{"compound": "Y7Ga3N2", "space_group": "P2/m", "system": "Sn-for-Ga substitution (SnGa) (16-fold site), site fraction 1/6", "method": "r2SCAN+D3(BJ)-ATM+SOC", "remark": "doubtful: it includes the strain energy of another functional's geometry", "substitution energy E_sub [eV]": -0.71}
{"compound": "Mg3CdZn4S8", "space_group": "P3m1", "system": "Bi-for-Mg substitution (BiMg) (site 1 of 3), site fraction 1/9", "method": "AM05", "remark": "doubtful: it includes the strain energy of another functional's geometry", "substitution energy E_sub [eV]": 3.78}
{"compound": "B4 zinc(II) oxide", "system": "Te-for-O substitution (TeO), site fraction 1/24", "method": "r2SCAN", "substitution energy E_sub [eV]": 4.52}
{"compound": "Cs2InF5", "space_group": "P4/mmm", "system": "Rb-for-Cs substitution (RbCs), site fraction 1/8", "method": "LDA", "substitution energy E_sub [eV]": 0.24}